Simulation summary

r2SCAN-D4//ωB97X-D3(BJ) predicts that an intermediate of the gas-phase ligand exchange RhCl(CO)2 + AlH3 → RhH(CO)2 + AlH2Cl (singlet, with both the old and the new bonds) (remark: not checked against measurements) has an enthalpy change from the free reactants at 298 K of -239.4 kJ mol⁻¹.
PBE0-D3(BJ)//ωB97X-D3(BJ) gives an intermediate of the gas-phase ligand exchange Pt(acac)2 + SiH2Cl2 → Pt(acac)Cl + SiH2ClOC(CH3)(CHC(CH3)(O)) (singlet, with both the old and the new bonds; acac: acetylacetonate) (remark: not checked against measurements) an enthalpy change from the free reactants at 298 K of 41.4 kJ mol⁻¹.
PBE0-D3(BJ)//ωB97X-D3(BJ) predicts that the encounter complex for gas-phase conversion of Ir(CH2CHCH2)(CO)3 and BH3 into IrH(CO)3 and BH2CH2CHCH2 by ligand exchange (multiplicity = 1) (remark: not checked against measurements) has an enthalpy change from the free reactants at 298 K of -53.4 kJ mol⁻¹.
PBE0-D3(BJ)//ωB97X-D3(BJ) predicts that the product complex of the gas-phase ligand exchange Rh(C2H4)2(acac) + AlH3 → RhH(C2H4)2 + AlH2(acac) (singlet; acac: acetylacetonate) (remark: not checked against measurements) has an enthalpy change from the free reactants at 298 K of -261.0 kJ mol⁻¹.
PBE0-D3(BJ)//ωB97X-D3(BJ) predicts that an intermediate of the gas-phase ligand exchange AlH(CH3)2 + AlCl3 → AlH(CH3)Cl + Al(CH3)Cl2 (singlet, with both the old and the new bonds) (remark: not checked against measurements) has an enthalpy change from the free reactants at 298 K of -127.1 kJ mol⁻¹.
r2SCAN-D4//ωB97X-D3(BJ) predicts that the reactant complex of the gas-phase protolysis Pt(acac)2 + N2H4 → Pt(NH2NH)(acac) + Hacac (singlet; Hacac: acetylacetone (enol), acac: acetylacetonate) (remark: not checked against measurements) has an enthalpy change from the free reactants at 298 K of -26.6 kJ mol⁻¹.
ωB97M-V//ωB97X-D3(BJ) predicts that the reactant complex for MoCl5 + cyclo[OSiH2OSiH2OSiH2OSiH2] → Mo(OSiH2OSiH2OSiH2OSiH2Cl)Cl4 in the gas phase (doublet; second reactant: a molecular model of a siloxane ring of four Si; surface modeled: silica) (remark: not checked against measurements) has an enthalpy change from the free reactants at 298 K of -36.3 kJ mol⁻¹.
PBE0-D3(BJ)//ωB97X-D3(BJ) gives the post-reactive complex for SiBr4 + AlH3 → SiHBr3 + AlH2Br (ligand exchange, gas phase) (multiplicity = 1) (remark: not checked against measurements) an enthalpy change from the free reactants at 298 K of -115.1 kJ mol⁻¹.
PBE0-D3(BJ)//ωB97X-D3(BJ) predicts that the encounter complex for gas-phase conversion of RhCl(CO)2 and Si2H6 into RhH(CO)2 and SiH3SiH2Cl by ligand exchange (multiplicity = 1) (remark: not checked against measurements) has an enthalpy change from the free reactants at 298 K of -91.9 kJ mol⁻¹.
PBE0-D3(BJ)//ωB97X-D3(BJ) predicts that the product complex of the gas-phase ligand exchange WCl5 + SiH(CH3)3 → WHCl4 + SiCl(CH3)3 (doublet) (remark: not checked against measurements; strong spin-orbit coupling is left out) has an enthalpy change from the free reactants at 298 K of -61.5 kJ mol⁻¹.
PBE0-D3(BJ)//ωB97X-D3(BJ) (ωB97X-V for some structures) gives the reactant complex of the gas-phase oxidative addition MoCp(CO)(NO) + H2O → MoHCp(OH)(CO)(NO) (multiplicity = 1) (remark: not checked against measurements) an enthalpy change from the free reactants at 298 K of -91.9 kJ mol⁻¹.
r2SCAN-D4//ωB97X-D3(BJ) predicts that the entrance complex for the MoO2F + HF abstraction channel of the gas-phase H + MoO2F2 reaction (total electron spin 1/2) (remark: not checked against measurements) has an enthalpy change from the free reactants at 298 K of -1.4 kJ mol⁻¹.
r2SCAN-D4//ωB97X-D3(BJ) gives an intermediate of the gas-phase ligand exchange Ga(CH3)3 + Al(C2H5)3 → Ga(C2H5)(CH3)2 + Al(C2H5)2(CH3) (singlet, with both the old and the new bonds) (remark: not checked against measurements) an enthalpy change from the free reactants at 298 K of -74.2 kJ mol⁻¹.
r2SCAN-D4//ωB97X-D3(BJ) predicts that the reactant complex (RC) of the protolysis TaCl5(g) + HCOOH(g) → Ta(HCOO)Cl4(g) + HCl(g) (multiplicity = 1) (remark: not checked against measurements) has an enthalpy change from the free reactants at 298 K of -86.0 kJ mol⁻¹.
r2SCAN-D4//ωB97X-D3(BJ) predicts that the complex formed between Al(CH3)3 and Si(OH)(OSiH3)3 in the gas phase before they react to yield Al(CH3)2(OH) and Si(CH3)(OSiH3)3 (singlet; second reactant: a molecular model of a lone silanol; surface modeled: silica) (remark: not checked against measurements) has an enthalpy change from the free reactants at 298 K of -75.2 kJ mol⁻¹.
ωB97M-V//ωB97X-D3(BJ) gives the complex formed between WF6 and Si(NH2)4 in the gas phase before they react to yield W(NH2)F5 and SiF(NH2)3 (singlet; second reactant: a molecular model of an amino group; surface modeled: silicon nitride) (remark: not checked against measurements) an enthalpy change from the free reactants at 298 K of -49.6 kJ mol⁻¹.
PBE0-D3(BJ)//ωB97X-D3(BJ) gives the product complex of the gas-phase protolysis Pt(CH3)2(cod) + HCOOH → Pt(HCOO)(CH3)(cod) + CH4 (singlet; cod: 1,5-cyclooctadiene) (remark: not checked against measurements) an enthalpy change from the free reactants at 298 K of -71.0 kJ mol⁻¹.
PBE0-D3(BJ)//ωB97X-D3(BJ) gives the product complex of the gas-phase ligand exchange WF6 + Al(CH3)2Cl → WClF5 + Al(CH3)2F (singlet) (remark: not checked against measurements) an enthalpy change from the free reactants at 298 K of -30.4 kJ mol⁻¹.
PBE0-D3(BJ)//ωB97X-D3(BJ) predicts that the post-reactive complex for AlF3 + AlH(CH3)2 → AlHF2 + Al(CH3)2F (ligand exchange, gas phase) (multiplicity = 1) (remark: not checked against measurements) has an enthalpy change from the free reactants at 298 K of -217.4 kJ mol⁻¹.
ωB97M-V//ωB97X-D3(BJ) gives the reactant complex of the gas-phase insertion MoH2Cp2 + SiCl2 → MoH(SiHCl2)Cp2 (multiplicity = 1) (remark: not checked against measurements) an enthalpy change from the free reactants at 298 K of -63.8 kJ mol⁻¹.
PW6B95-D3(BJ)//ωB97X-D3(BJ) gives an intermediate of the gas-phase reaction Ru(C2H5)Cp(CO)2 + Si(NH2)4 → Ru(NH2)Cp(CO)2 + Si(NH2)3(CH2CH3) (singlet, with both the old and the new bonds, off the path; second reactant: a molecular model of an amino group; surface modeled: silicon nitride) (remark: not checked against measurements) an enthalpy change from the free reactants at 298 K of 148.7 kJ mol⁻¹.
ωB97M-V//ωB97X-D3(BJ) gives the product complex of the gas-phase ligand exchange Ir(EtCp)(chd) + Al(CH3)3 → Ir(CH3)(chd) + Al(EtCp)(CH3)2 (singlet; chd: 1,3-cyclohexadiene) (remark: not checked against measurements) an enthalpy change from the free reactants at 298 K of 35.0 kJ mol⁻¹.
r2SCAN-D4//ωB97X-D3(BJ) predicts that the post-reactive complex for TaF5 + Si2H6 → TaHF4 + SiH3SiH2F (ligand exchange, gas phase) (multiplicity = 1) (remark: not checked against measurements) has an enthalpy change from the free reactants at 298 K of 31.9 kJ mol⁻¹.
PW6B95-D3(BJ)//ωB97X-D3(BJ) gives the encounter complex for gas-phase conversion of Pt(CH2CHCH2)2 and AlCl3 into Pt(CH2CHCH2)Cl and Al(CH2CHCH2)Cl2 by ligand exchange (multiplicity = 1) (remark: not checked against measurements) an enthalpy change from the free reactants at 298 K of -101.3 kJ mol⁻¹.
PBE0-D3(BJ)//ωB97X-D3(BJ) predicts that the reactant complex of the gas-phase protolysis MoCl4 + HN(CH3)2 → Mo(N(CH3)2)Cl3 + HCl (triplet) (remark: not checked against measurements) has an enthalpy change from the free reactants at 298 K of -118.4 kJ mol⁻¹.
PBE0-D3(BJ)//ωB97X-D3(BJ) predicts that the IrF5···SiH3F product complex formed by gas-phase abstraction from IrF6 by SiH3 (spin multiplicity 3) (remark: not checked against measurements; strong spin-orbit coupling is left out) has an enthalpy change from the free reactants at 298 K of -374.3 kJ mol⁻¹.
PBE0-D3(BJ)//ωB97X-D3(BJ) gives the encounter complex of IrCl(CO)3 and NH3 en route to the oxidative-addition product IrH(NH2)Cl(CO)3 in the gas phase (multiplicity = 1) (remark: not checked against measurements) an enthalpy change from the free reactants at 298 K of -26.1 kJ mol⁻¹.
PW6B95-D3(BJ)//ωB97X-D3(BJ) predicts that the reactant complex of the gas-phase reaction Ru(C2H5)Cp(CO) + Si(OH)(NH2)3 → RuH(OSi(NH2)3)(C2H5)Cp(CO) (singlet; second reactant: a molecular model of a silanol on nitride; surface modeled: silicon nitride) (remark: not checked against measurements) has an enthalpy change from the free reactants at 298 K of -53.6 kJ mol⁻¹.
ωB97M-V//ωB97X-D3(BJ) gives an intermediate of the gas-phase oxidative addition Ru(acac)2(CO) + H2 → RuH2(acac)2(CO) (singlet, with both the old and the new bonds; acac: acetylacetonate) (remark: not checked against measurements) an enthalpy change from the free reactants at 298 K of -55.2 kJ mol⁻¹.
ωB97M-V//ωB97X-D3(BJ) predicts that the reactant complex of the gas-phase ligand exchange Cu(Me-amd) + Si2H6 → CuH + CH3NC(CH3)N(CH3)SiH2SiH3 (singlet; Me-amd: N,N'-dimethylacetamidinate) (remark: not checked against measurements) has an enthalpy change from the free reactants at 298 K of -100.0 kJ mol⁻¹.
PBE0-D3(BJ)//ωB97X-D3(BJ) predicts that an intermediate of the gas-phase abstraction MoO2I2 + SiCl3 → MoO2I + SiCl3I (doublet, with both the old and the new bonds) (remark: not checked against measurements) has an enthalpy change from the free reactants at 298 K of -73.7 kJ mol⁻¹.
r2SCAN-D4//ωB97X-D3(BJ) predicts that the reactant complex of the gas-phase ligand exchange MoOCl3 + SiH3N(CH3)2 → MoO(N(CH3)2)Cl2 + SiH3Cl (total electron spin 1/2) (remark: not checked against measurements) has an enthalpy change from the free reactants at 298 K of -105.1 kJ mol⁻¹.